DFT results

the gas-phase dissociative ionization e⁻ + AlMe2(AsH3) → AlMe2⁺ + AsH3 + 2 e⁻ by B2GP-PLYP-D3(BJ)//ωB97X-D3(BJ) (remark: not checked against measurements) -> thermodynamic threshold energy at 0 K 6.41 eV
Cl-covered Si(001)-2×1 with rebonded SB steps, reaction SiCl2(g) + Cl* → SiCl3* (insertion in a surface bond) at a surface Si atom that is rebonded to a step, surface supercell of 4.73 nm² by transition-state theory on r²SCAN+rVV10 (remark: not checked against measurements) -> lg(r/s⁻¹) per free surface site, gas → TS, 1 Torr, 400 °C 1.1, lg(r/s⁻¹) per free surface site, gas → TS, 1 Torr, 600 °C 1.2, lg(r/s⁻¹) per free surface site, gas → TS, 1 Torr, 800 °C 1.2, lg(r/s⁻¹) per free surface site, gas → TS, 1 Torr, 1000 °C 1.3, log₁₀ of the first-order rate constant for reaction from the adsorbed state, in s⁻¹, at 400 °C 8.0, log₁₀ of the first-order rate constant for reaction from the adsorbed state, in s⁻¹, at 600 °C 9.1
reaction CH⁺(g) → C(g) + H⁺(g) by ωB97M-V//ωB97X-D3(BJ) (remark: not checked against measurements) -> dissociation energy at 0 K 6.24 eV
decomposition of surface-bound CH$_{3}$C(CH)O to surface-bound CH$_{3}$C(C)O and hydrogen adatom on Ni(111) by harmonic transition-state theory on RPBE//rev-vdW-DF2 -> log₁₀ of the forward rate constant k$_{f}$ (s⁻¹) at 200 °C 7.1, log₁₀ of the forward rate constant k$_{f}$ (s⁻¹) at 300 °C 8.2, log₁₀ of the forward rate constant k$_{f}$ (s⁻¹) at 400 °C 9.0, log10 of the backward rate constant in site⁻¹ s⁻¹ at 300 °C and unit coverages 7.8